At the DFT (PBE) level, příbramite (CuSbSe2) (Pnma, No. 62) ((010) in-plane biaxial strain of -2.4%) shows a lattice constant a of 6.310 Å, a lattice constant b of 4.121 Å, a lattice constant c of 14.66 Å, a density of 5.981 g/cm³, a mean distance to the nearest neighbour of 2.463 Å and a shortest distance from Se to its first shell of neighbours of 2.397 Å.

According to PBE+D3(BJ), Nb1 Re1 S2 Te2 (P-6m2, No. 187) (external pressure of 3 GPa) has a volume of 19.9 Å³ per atom.